Computed values

DFT-r2SCAN run on MnIrPtAu in No. 47 (remark: not the ground state; without LO-TO splitting) finished: highest Γ-point phonon frequency = 205 1/cm
MS0 run on KCa4Sb3 in P4/mmm finished: formation enthalpy = -0.80 eV per atom
DFT-HSE06 run on Ga₃AlAsSb₃ in No. 25 finished: theoretical band gap = 0.87 eV
DFT-r2SCAN run on Ga₂SSe₂ in No. 9 finished: hole effective mass (harmonic mean over directions) = 0.614 m_e
WC run on AlAu in No. 164, 2 + 2 superlattice finished: electronic density of states near the Fermi level (within about 0.4 eV) = 0.365 states/eV per atom
DFT-PBEsol run on Ga₅AlN₆ in No. 157 (remark: without LO-TO splitting) finished: highest Γ-point phonon frequency = 688 1/cm
DD-r2SCANH run on MgO in No. 156 finished: theoretical band gap = 7.25 eV; vs measured: MgO (Fm-3m): band gap = 7.8 eV (direct)
rVV10 run on PH4Br in P4/nmm, +4.5% shear strain between [100] and [001] finished: lowest optical phonon frequency at Γ (imaginary shown as negative) = 59.46 1/cm